formula	case	method	remark	result
gaseous Al(OMe)	name: methoxoaluminium	binary-encounter-Bethe (BEB) theory on G0W0 levels//ωB97X-D3(BJ)	not checked against measurements	70 eV total electron ionisation (EI) cross-section 8.32 Å²; 100 eV total electron ionisation (EI) cross-section 7.92 Å²; 200 eV total electron ionisation (EI) cross-section 6.14 Å²; 500 eV total electron ionisation (EI) cross-section 3.56 Å²; 1000 eV total electron ionisation (EI) cross-section 2.14 Å²
Si-O bond breaking by HF2⁻(aq) in SiO2 modeled as a SiF3-OSi(OH)3 cluster	with 4 extra explicit water molecules and 1 M etchant, via an associative route	ωB97M-V/SMD//B3LYP-D4	this method missed its lab check	relative Gibbs energy of the post-reaction complex (25 °C, separated reactants as zero) -57.5 kJ mol⁻¹
WSe2 in the monolayer limit	one impact of a neutral 25 eV Ar atom, along the surface normal, aimed 0.1 Å off the outermost atom (Se), line of flight 0.10 Å from Se at the top and 1.81 Å from W 1.7 Å down from the top, substrate at 0 K	r2SCAN molecular dynamics	not checked against measurements; one trajectory, not a mean	post-relaxation number of broken bonds between the remaining slab atoms 0.00; number of bonds newly made in the slab between the atoms left, after relaxation 0.00
near-interface N vacancy in Si2N2O/Si(001)	at a depth of 4.3 Å in amorphous Si2N2O from interface 1, 3-fold coordinated by Si	HISS	one site in one model; shallow levels aren't counted	most stable defect charge state with the Fermi energy at the top of the silicon valence band 1 e; defect charge state with the Fermi level at the Si conduction band edge -1 e
second transition state in the aqueous oxidation of the Si-H bond of Si(SiH3)2(OH)-H (a cluster model of silicon) by H2O2 with F⁻	3 further explicit waters, etchant at 1 mol/L, its parts already together, multistep oxidation; at this point: H-O forms, Si-H breaks, O-O breaks and H transfer	ωB97M-V/SMD//B3LYP-D4	-	WBI of the Si–H bond to the leaving group 0.57; intrinsic atomic orbital partial charge on the central silicon atom 0.88 e; net atomic charge of the leaving H from IAO population analysis -0.19 e
the second transition state in the aqueous cleavage of the Si-N bond of Si(NH2)3-NH2 (a cluster model of silicon nitride) by water (helped by H3PO4)	3 further explicit waters, etchant at 1 mol/L, associative path; at this point: 2 H transfers	ωB97M-V/SMD//B3LYP-D4	-	WBI of the Si–N bond to the leaving group 0.44; intrinsic atomic orbital partial charge on the central silicon atom 1.73 e; net atomic charge of the leaving N from IAO population analysis -0.77 e
adsorbate-free Rh(111) surface	ordered monolayer of the alcohol C4H10O (R-OH → RO* + ½ H2, R = butyl), 5.36 molecules per square nanometre, with 1 in the computational cell	rev-vdW-DF2	this kind of calculation missed its lab check	d_SAM (top uncoated-surface atom to top adsorbate atom, excl. H) 6.0 Å
Pb adatom on a free-standing 1H-MoTe2 monolayer containing a single top-layer Te vacancy	-	RPBE on r2SCAN+rVV10 geometries	not checked against measurements; assumes that the spin changes freely	through-layer migration barrier for an atom landing on the upper face, relative to its landing site 3.74 eV; Eb(bottom→top) through the sheet, referenced to the landing site 1.76 eV
gaseous TiCp2	name: bis(cyclopentadienyl)titanium	binary-encounter-Bethe (BEB) theory on G0W0 levels//ωB97X-D3(BJ)	not checked against measurements	peak value of the total electron ionisation cross-section Q_ion 29.2 Å²; electron ionization (EI) cross-section peak energy 71 eV
amorphous indium gallium zinc oxide with an atomic ratio of In:Ga:Zn = 2:1:2	O atom (bonded to 1 In, 1 Ga and 2 Zn; 3.52 Å from the defect) at interstitial H (charge -1; as a hydroxyl; nearest metals Zn at 2.6 Å, Zn at 2.7 Å, In at 2.7 Å, Ga at 3.0 Å and Zn at 3.2 Å)	HSE06 on r2SCAN geometries	such values missed their lab check; a learned potential made the glass; it may ionize in a larger cell; metals trap two of the electrons, and in HSE06 such forms are almost never as stable as charge +1; includes a lasting rearrangement of the glass	electric quadrupole coupling constant C_Q of the O-17 nucleus -3.07 MHz
Fe-for-Zn substitution at the (21-30) 180° domain wall of wurtzite-structure ZnO	IDB* inversion domain boundary, kinks every 2½ unit cells, wall step by motion of these kinks, defect charge +1, 1 defect per 89 Å² of wall	PBEsol on r2SCAN+rVV10 geometries	not checked against measurements	barrier to domain-wall motion in the defect-free reference, same wall area 0.482 eV
Cl on IrSi(011) (b < a < c), Si-terminated and precovered with 10.2 P adatoms/nm²	surface cell area 1.57 nm²	RPBE//rev-vdW-DF2	the same calculation in rev-vdW-DF2 missed its lab check on clean surfaces; the surface itself rearranges; the layer rearranges into a higher form than its reference, and a lower one may exist; an adsorbed state may be short-lived	chemisorption or physisorption energy (negative if bound) -2.18 eV; adsorption energy relative to that on the clean surface (positive = destabilized) 1.11 eV